DFT results

formula  space group  case  theory  range of ¹²¹Sb isomer shifts across sites [mm/s]  quadrupolar coupling at the ¹²¹Sb nucleus [mm/s]
SbPSO$_{7}$  P1  element: Sb  r²SCAN  0.00  13.19